First-principles data

At the r²SCAN+rVV10 level, Al(NMe2)3 adsorbed on Ru(0001), with a quarter layer of O in hcp hollows (2×2) (coverage 0.99 per nm², intact) shows a Q$_{Bader}$(adsorbate), net of 0.60 e and a work function shift upon adsorption of -1.16 eV.
At the rev-vdW-DF2 level, the Al(N(CH$_3$)$_2$)Cl fragment adsorbed on the aluminum-terminated (110) surface of Al$_3$Ti shows an adsorbate net charge from Bader charge analysis of -0.63 e, a Δφ on adsorption at 1.4 nm² per adsorbate of -0.09 eV and an upper end of the adsorbate's harmonic vibrational spectrum of 2981 1/cm.
At the rev-vdW-DF2 level, Ru(CH3NC(CH3)NCH2)(Me-amd)(CO)2 adsorbed on Al-terminated RuAl(100) (Me-amd: N,N'-dimethylacetamidinate) (remark: some starts fell apart, so it may be short-lived) shows an adsorbate net charge from Bader charge analysis of -3.14 e, a Δφ on adsorption at 1.61 nm² per adsorbate of 0.03 eV and an upper end of the adsorbate's harmonic vibrational spectrum of 3102 1/cm.
At the r²SCAN+rVV10 level, NH$_3$ on bare La$_2$O$_3$(0001) in its hexagonal polymorph (coverage 0.83 per nm², intact) shows a Q$_{Bader}$(adsorbate), net of 0.04 e and an adsorbate-induced shift of the vacuum level of -0.52 eV.